Simulation summary

Th in place of Ir at a Σ5 symmetric tilt grain boundary in FCC Ir (boundary plane (210), tilt axis [001]), 1 Th per 0.17 nm² of GB, tension ⊥ GB, 0 K, fixed lateral cell, 30-site bicrystal, min. lateral size 3.9 Å, GB–GB distance 13 Å | r2SCAN (remark: not checked against measurements; less sure, as a step didn't converge; the clean boundary gave way in part first, so it may depend much on the loading steps) | gain in theoretical tensile strength over the clean boundary (negative if weakened): -26.6 %
C (space group Fd-3m), Au on C's site, charge 0, spin 3/2, about Td symmetry, nucleus: Au with 4 C at 1.91 Å, part of the defect and with the most spin | PBEsol on HSE06 geometries (remark: transition-metal guests' couplings missed their lab check; the orbital term is left out, and may be large) | isotropic part of the ¹⁹⁷Au hyperfine tensor: -41.7 MHz | dipolar part T of the ¹⁹⁷Au hyperfine coupling (A∥ = a_iso + 2T): 0.00 MHz
Au in place of Cu at a Σ5 symmetric tilt grain boundary in FCC Cu (boundary plane (210), tilt axis [001]), 1 Au/(0.14 nm² GB), tension ⊥ GB, T = 0 K, fixed lateral cell, 30-site bicrystal, min. width 3.6 Å, GB–GB distance 12 Å, ε vs. clean bicrystal length, tension > 0 | RPBE | axial stress at an applied strain of 0%: -3.8 GPa | axial stress at an applied strain of 3%: 1.0 GPa | axial stress at an applied strain of 6%: 5.0 GPa | axial stress at an applied strain of 9%: 8.0 GPa | axial stress at an applied strain of 12%: 10.4 GPa | axial stress at an applied strain of 15%: 12.4 GPa
gas-phase reaction RuH(O)F3 + H2 → RuH2(O)F2 + HF | ωB97M-V//ωB97X-D3(BJ) | Eckart-barrier tunneling enhancement factor at the highest saddle point at 100 °C: 2.1 | Eckart-barrier tunneling enhancement factor at the highest saddle point at 200 °C: 1.5 | Eckart-barrier tunneling enhancement factor at the highest saddle point at 300 °C: 1.3 | Eckart-barrier tunneling enhancement factor at the highest saddle point at 400 °C: 1.2